W2V [I4/mmm, tetragonal]; MACE-MPA-0 (machine-learned potential); volume: 15.3 Å3/atom